{"compound": "indium zinc oxide (amorphous, 2 In per 1 Zn)", "system": "In atom (with a share of the trapped electrons; neighbours O at 2.12, 2.19, 2.19, 2.32 and 2.34 Å; nearest metal In at 2.87 Å; 2.07 Å from the defect) at an O vacancy holding one H (charge -1; as H on metal; the missing O was bonded to 3 In; nearest metals In at 1.8 Å, In at 2.1 Å, In at 2.7 Å, In at 3.5 Å and In at 3.6 Å)", "method": "LAK on r2SCAN geometries", "remark": "such values missed their lab check, which had only other elements; a learned potential made the glass; it may ionize in a larger cell; metals trap two of the electrons, and in HSE06 such forms are almost never as stable as charge +1", "quadrupole coupling C_Q of ¹¹⁵In [MHz]": 170, "field-gradient asymmetry η": 0.78}
{"compound": "an N vacancy with added H near the interface of Al2O3 on Al0.25Ga0.75N(0001)", "system": "1.5 Å into the Al0.25Ga0.75N from interface 1, the Ga face, (0001), of Al0.25Ga0.75N against Al2O3", "method": "DFT (r2SCAN)", "remark": "one site in one model; a metastable level in HSE06; includes a wider rearrangement of the stack; the same calculation in HSE06 missed its lab check", "transition level above valence band of Al0.25Ga0.75N (+1/0) [eV]": 1.40}
{"compound": "the aqueous cleavage of the Si-N bond of SiH(OH)2-NHSiH3 (a cluster model of silicon nitride) by water (helped by NH3)", "system": "3 further explicit waters, etchant at 1 mol/L, associative path", "method": "ωB97M-V/C-PCM//B3LYP-D4", "remark": "this method missed its lab check; in ωB97M-V/SMD it lies below a neighboring minimum, so is no barrier from that side", "Gibbs energy of the third transition state relative to the separated reactants (Si-N breaks, 25 °C) [kJ/mol]": 26.6}
{"compound": "interstitial O near the interface of amorphous HfO2 on amorphous InGaZn4O7", "system": "4.0 Å into the amorphous InGaZn4O7 from interface 2, bonded to 1 O at charge +2, bonded to 4 Zn at charge -2", "method": "hybrid DFT (HSE06)", "remark": "one site in one model", "net spin moment (charge state -2) [μB]": 0.00, "length of the O atom's shortest bond, to Zn (charge state -2) [Å]": 1.948, "intrinsic atomic orbital (IAO) charge of the O atom (charge state -2) [e]": -1.42}
{"compound": "HfZrO4", "space_group": "P-1", "system": "Se on O's site, an ordered alloy, on the 2i site with 1 Hf + 2 Zr + 1 O neighbours at a mean 2.20 Å", "method": "r2SCAN with HSE06 band edges", "remark": "the host's gap may be too narrow", "transition level above valence band (+2/0) [eV]": 2.23, "transition level below conduction band (+2/0) [eV]": 3.15}
{"compound": "oxygen vacancy near the interface between amorphous Al2O3 and ZnO(11-20)", "system": "distance to interface 2 = 4.2 Å, in a-Al2O3, Al coordination number 3", "method": "DFT (r2SCAN)", "remark": "one site in one model; not converged with the cell's size; a lower structure may be missing; the same calculation in HSE06 missed its lab check", "effective correlation energy U (charge +1) [eV]": -2.39}
{"compound": "Al replacing Ti at the (131) twin boundary of C54-type TiSi2", "system": "2.74 solute atoms per nm², with a the shortest axis and c the longest", "method": "DFT (r2SCAN)", "shortest Al-Si distance [Å]": 2.53, "shortest Al-Ti distance [Å]": 2.97, "Bader charge of the Al solute [e]": 1.77, "expansion normal to the boundary, relative to the clean one [Å]": 0.07}
{"compound": "gallium zinc oxide (amorphous, 1 Ga per 1 Zn)", "system": "O atom (bonded to 2 Ga and 1 Zn; 2.49 Å from the defect) at interstitial H (charge -1; as H on metal; nearest metals Zn at 1.6 Å, Ga at 2.1 Å, Ga at 2.4 Å, Zn at 3.0 Å and Zn at 3.1 Å)", "method": "HSE06 on r2SCAN geometries", "remark": "such values missed their lab check; a learned potential made the glass; usually not the lowest form at this charge", "quadrupole coupling C_Q of ¹⁷O [MHz]": 4.98}